## gas-phase dissociative electron attachment e⁻ + RuMeF3 → RuMeF2⁻ + F
r²SCAN-D4//ωB97X-D3(BJ) results
remark: not checked against measurements; a ground state's spin is unsure
thermochemical onset at 0 K: 1.82 eV

## dissociative electron attachment to gas-phase Al(SiH3)Cl forming SiH3⁻ and AlCl
CCSD(T)//ωB97X-D3(BJ) results
remark: not checked against measurements
thermochemical onset at 0 K: -0.39 eV

## gas-phase ion-pair formation e⁻ + Zr(NH2)3(NMe2) → Zr(NH2)2(NMe2)⁺ + NH2⁻ + e⁻
ωB97M-V//ωB97X-D3(BJ) results
remark: not checked against measurements
thermochemical onset at 0 K: 9.09 eV

## electron-induced loss of a singly charged chlorine cation from gas-phase InClI2 leaving neutral InI2 and 2 free electrons
ωB97M-V//ωB97X-D3(BJ) results
remark: not checked against measurements
thermochemical onset at 0 K: 16.63 eV

## gas-phase dissociative attachment (e + CoBr(CO)2 → CO + CoBr(CO)⁻)
ωB97M-V//ωB97X-D3(BJ) results
remark: not checked against measurements; spin-contaminated
thermochemical onset at 0 K: -0.82 eV

## gas-phase dissociative electron attachment e⁻ + ZrMe(OMe) → ZrMe + OCH3⁻
r²SCAN-D4//ωB97X-D3(BJ) results
remark: not checked against measurements; a ground state's spin is unsure
thermochemical onset at 0 K: 3.52 eV

## O⁻ formation from gas-phase OsO by electron attachment with loss of atomic Os
ωB97M-V//ωB97X-D3(BJ) results
remark: not checked against measurements; a ground state's spin is unsure; spin-contaminated; lacks the spin-orbit correction
thermochemical onset at 0 K: 3.27 eV

## the gas-phase dissociative ionization e⁻ + Lu(OH) → Lu⁺ + OH + 2 e⁻
CCSD(T)//ωB97X-D3(BJ) results
remark: not checked against measurements
thermochemical onset at 0 K: 11.27 eV

## the gas-phase dissociative ionization e⁻ + AlCl(OH2) → AlCl⁺ + H2O + 2 e⁻
B2GP-PLYP-D3(BJ)//ωB97X-D3(BJ) results
remark: not checked against measurements
thermochemical onset at 0 K: 9.42 eV

## gas-phase dissociative ionization e⁻ + P(NMe2) → P + NMe2⁺ + 2 e⁻
CCSD(T)//ωB97X-D3(BJ) results
remark: not checked against measurements; spin-contaminated; a ground state's spin is unsure; the ion is taken intact, though it has a lower isomer
thermochemical onset at 0 K: 11.71 eV

## gas-phase dissociative ionization e⁻ + BMe2(SiCl3) → BMe(SiCl3) + CH3⁺ + 2 e⁻
ωB97M-V//ωB97X-D3(BJ) results
remark: not checked against measurements
thermochemical onset at 0 K: 14.16 eV

## the gas-phase ion-pair formation e⁻ + InMe2(NEt2) → InMe(NEt2)⁺ + CH3⁻ + e⁻
PBE0-D3(BJ)//ωB97X-D3(BJ) results
remark: not checked against measurements
thermochemical onset at 0 K: 8.34 eV

## the gas-phase dissociative electron attachment e⁻ + C3F6 → C2F3 + CF3⁻, parent molecule: hexafluoropropene
ωB97M-V//ωB97X-D3(BJ) results
remark: not checked against measurements
thermochemical onset at 0 K: 2.95 eV

## gas-phase ion-pair formation e⁻ + InCpCl2 → InCl2⁻ + Cp⁺ + e⁻
r²SCAN-D4//ωB97X-D3(BJ) results
remark: not checked against measurements
thermochemical onset at 0 K: 7.05 eV

## gas-phase dissociative electron attachment e⁻ + TiCl2(OtBu) → TiCl(OtBu)⁻ + Cl
B2GP-PLYP-D3(BJ)//ωB97X-D3(BJ) results
remark: not checked against measurements; spin-contaminated
thermochemical onset at 0 K: 3.99 eV

## electron-induced dipolar dissociation of gaseous HfCl(OH)3 into Cl⁻ and Hf(OH)3⁺
ωB97M-V//ωB97X-D3(BJ) results
remark: not checked against measurements
thermochemical onset at 0 K: 8.20 eV

## gas-phase dissociative electron attachment e⁻ + tmeda → CH3NCH2CH2N(CH3)2 + CH3⁻, parent molecule: tetramethylethylenediamine
ωB97M-V//ωB97X-D3(BJ) results
remark: not checked against measurements
thermochemical onset at 0 K: 3.20 eV

## gas-phase dissociative ionization e⁻ + SiMe(NHMe) → Si(NHMe)⁺ + CH3 + 2 e⁻
PBE0-D3(BJ)//ωB97X-D3(BJ) results
remark: not checked against measurements
thermochemical onset at 0 K: 9.78 eV

## the gas-phase dissociative ionization e⁻ + MnCp(OH) → Mn(OH)⁺ + Cp + 2 e⁻
B2GP-PLYP-D3(BJ)//ωB97X-D3(BJ) results
remark: not checked against measurements
thermochemical onset at 0 K: 10.75 eV

## gas-phase dissociative ionization e⁻ + ZnH(vinyl) → Zn(vinyl) + H⁺ + 2 e⁻
PBE0-D3(BJ)//ωB97X-D3(BJ) results
remark: not checked against measurements
thermochemical onset at 0 K: 16.89 eV

## gas-phase dissociative ionization e⁻ + Ir(hfac)(CO)2 → Ir(CO)2⁺ + hfac + 2 e⁻, hfac: hexafluoroacetylacetonato
r²SCAN-D4//ωB97X-D3(BJ) results
remark: not checked against measurements; a ground state's spin is unsure
thermochemical onset at 0 K: 13.37 eV

## gas-phase dissociative electron attachment e⁻ + aniline → Ph⁻ + NH2
PBE0-D3(BJ)//ωB97X-D3(BJ) results
remark: not checked against measurements
thermochemical onset at 0 K: 3.48 eV

## the gas-phase dissociative ionization e⁻ + Rh(acac)(chd) → Rh(chd) + acac⁺ (rearranged) + 2 e⁻, acac: acetylacetonato, chd: 1,3-cyclohexadiene
B2GP-PLYP-D3(BJ)//ωB97X-D3(BJ) results
remark: not checked against measurements
thermochemical onset at 0 K: 13.17 eV

## the gas-phase dissociative ionization e⁻ + ZrF(OH) → ZrF + OH⁺ + 2 e⁻
CCSD(T)//ωB97X-D3(BJ) results
remark: not checked against measurements; a ground state's spin is unsure
thermochemical onset at 0 K: 18.31 eV